Calculated properties

InSiI5 in P1 by r2SCAN+rVV10 => density 4.35 g/cm³, energy above competing phases 42 meV/atom, cohesive energy 2.56 eV/atom
NaRh2As2 in I4/mmm by r²SCAN => density 6.54 g/cm³, cohesive energy 4.16 eV/atom, states at Fermi level 0.30 per eV per atom